{"formula": "tetragonal K3SiF7", "sg": "#127", "xc": "r2SCAN", "ρ [g/cm³]": 2.88, "energy relative to competing phases [meV/atom]": 0, "cohesion energy [eV per atom]": 4.54}
{"formula": "Li2Sn2Te3", "sg": "P-3m1", "xc": "r2SCAN", "ρ [g/cm³]": 5.19, "energy relative to competing phases [meV/atom]": 72, "cohesion energy [eV per atom]": 2.95}
{"formula": "CsBa6TiRu4O18", "sg": "P-3m1", "xc": "PBEsol", "ρ [g/cm³]": 6.17, "energy relative to competing phases [meV/atom]": 15, "total DOS at the Fermi energy [per eV per atom]": 0.27}
{"formula": "cubic SrS2O7", "sg": "#205", "xc": "r2SCAN", "ρ [g/cm³]": 2.24, "energy relative to competing phases [meV/atom]": 73, "cohesion energy [eV per atom]": 4.62}
{"formula": "monoclinic Ag2MgSn2Cl8", "sg": "#12", "xc": "r2SCAN+rVV10", "ρ [g/cm³]": 3.82, "energy relative to competing phases [meV/atom]": 55, "cohesion energy [eV per atom]": 3.20}
{"formula": "Pb3NdAlTi3O12", "sg": "R3c", "xc": "r2SCAN", "ρ [g/cm³]": 7.92, "energy relative to competing phases [meV/atom]": 43}
{"formula": "rhombohedral Cd2InSbO6", "sg": "#146", "xc": "r2SCAN", "ρ [g/cm³]": 7.11, "energy relative to competing phases [meV/atom]": -3, "cohesion energy [eV per atom]": 3.96, "experimental value": "Cd2InSbO6 (rhombohedral Mg3TeO6 type, R-3): density = 7.01 g/cm³ (X-ray density)"}
{"formula": "orthorhombic WRe", "sg": "#67", "xc": "r2SCAN", "ρ [g/cm³]": 20.01, "energy relative to competing phases [meV/atom]": 136, "cohesion energy [eV per atom]": 7.63, "total DOS at the Fermi energy [per eV per atom]": 0.77}
{"formula": "orthorhombic La3NiBi", "sg": "#62", "xc": "r2SCAN", "ρ [g/cm³]": 7.31, "energy relative to competing phases [meV/atom]": -23, "cohesion energy [eV per atom]": 4.43, "total DOS at the Fermi energy [per eV per atom]": 0.28}
{"formula": "monoclinic PbCo7F16", "sg": "#5", "xc": "r2SCAN+U", "ρ [g/cm³]": 5.51, "energy relative to competing phases [meV/atom]": 67}
{"formula": "hexagonal NiSb", "xc": "revTPSS", "ρ [g/cm³]": 8.77, "total DOS at the Fermi energy [per eV per atom]": 0.53, "experimental value": "density = 8.639 g/cm³ (breithauptite, X-ray density)"}
{"formula": "rhombohedral CaAl2As2", "sg": "#166", "xc": "r2SCAN+rVV10", "ρ [g/cm³]": 3.51, "energy relative to competing phases [meV/atom]": 34, "cohesion energy [eV per atom]": 3.98}